First-principles data

crystal	space group	system	theory	remark	result
a-InGaZnO4 at a low density of 4.75 g/cm³	-	H atom (of a hydroxyl; nearest O at 0.965 and 2.66 Å; its O has Zn at 2.11 Å (which has 3 O), In at 2.16 Å (5 O), Ga at 2.28 Å (5 O)) at interstitial H (charge -1; as a hydroxyl; nearest metals Zn at 2.6 Å, In at 2.7 Å, Ga at 2.7 Å, Zn at 2.8 Å and Ga at 2.9 Å)	DFT-r2SCAN	such values missed their lab check, which had only other elements; a learned potential made the glass; metals trap two of the electrons, and in HSE06 such forms are almost never as stable as charge +1; includes a lasting rearrangement of the glass	NQCC C_Q for ²H 0.303 MHz; asymmetry parameter η of the electric field gradient tensor 0.04
monoclinic OsSc3C4	C2/m, no. 12	r²SCAN geometry, b < c < a setting	r2SCAN + SOC + Boltzmann transport with a constant mean free path	not checked against measurements	three-axis average of the transverse orbital MR at a field-mean free path product of 100 T nm 1.4 %; three-axis average of the transverse orbital MR at a field-mean free path product of 1000 T nm 53 %; orbital Δρ/ρ (B ∥ I, three-axis average, Bℓ = 100 T nm) 0.67 %; orbital Δρ/ρ (B ∥ I, three-axis average, Bℓ = 1000 T nm) 17 %
non-crystalline SiO2 with 4.1 surface OH groups per square nanometer	-	bis(ethylcyclopentadienyl)ruthenium adsorbed on a full inhibitor layer of bis(dimethylamino)dimethylsilane (bound by SiMe2(NMe2)2 + H* → SiC4H12N* + C2H7N; 2.1 per nm²), less one molecule per cell,, cell footprint 1.45 nm²	r2SCAN+rVV10	one patch of a glass that a learned potential made; the reference layer relaxed to a lower form; the slab has a lower form	nearest-neighbour distance from the molecule's H to surface Si 2.91 angstrom; height of the precursor Ru atom above the topmost heavy atom of the undisturbed layer 0.3 angstrom; net molecular charge in the adsorbed state (Bader partitioning) 0.01 e
individual Y atom on a free-standing graphene membrane with one C vacancy, its 3 undercoordinated neighbours replaced by N	-	-	HSE06+rVV10 on r2SCAN+rVV10 geometries	the same calculation in r2SCAN+rVV10 missed its lab check	adsorption energy at the most stable site, relative to the isolated atom (positive = bound) 6.35 eV; energy change from an adatom on the pristine sheet to the most stable site -4.66 eV
AlN(0001)-(2×2)-Al_ad, clean surface	-	reaction GaCl(g) → GaCl* (adsorption of a growth species), cell cross-section 1.00 nm² parallel to the surface	ωB97M-V//r2SCAN+rVV10	not checked against measurements; includes a rearrangement of the surface	adsorption energy E_ads (negative if bound) -2.23 eV
CHCO(ads) → CH(ads) + CO(ads) on Mo(111)	-	-	harmonic transition-state theory on RPBE//rev-vdW-DF2	-	log₁₀ of the forward rate constant kf (s⁻¹) at 200 °C 8.5; log₁₀ of the forward rate constant kf (s⁻¹) at 300 °C 9.3; log₁₀ of the forward rate constant kf (s⁻¹) at 400 °C 9.9; lg(k_rev/s⁻¹) at 300 °C, site-normalised, unit coverages 9.8
Li adatom on L12 Al3Li(111) (Al/Li-terminated)	-	most stable rearrangement of the surface atoms found with 1×1 periodicity	PBEsol + transition-state theory with r2SCAN vibrations	the same calculation in r2SCAN missed its lab check on pure metals' adatoms; this form of the face wouldn't be stable in equilibrium	log10[Dd (cm²/s)] across [10-1] at T = 300 °C -4.2
CH2CCHC/Ru(10-11)	-	-	rev-vdW-DF2	-	smallest bond length between C of the adsorbate and Ru of the surface 2.08 angstrom; d_max(C-C) within the adsorbate 1.46 angstrom; internal C-H bond length of the adsorbate 1.10 angstrom